Calculations on CsPS2 in R-3m with r2SCAN meta-GGA yield an energy of formation of -0.36 eV/atom.
With PBEsol+DMFT, we obtain for MoGa2Al in I4/mmm a largest lasting moment of a d shell in the paramagnet of 0.395 μB, a largest instantaneous moment of a d shell of 1.755 μB and a mass enhancement of the quasiparticles of 1.270.
Calculations on TaMo2 in Cmcm with DFT (PBEsol) (remark: without LO-TO splitting) yield a top optical phonon of 249 cm-1.
With MS-B86bl, we obtain for MnV3P2 in I4mm a net moment of 0.58 μB/atom.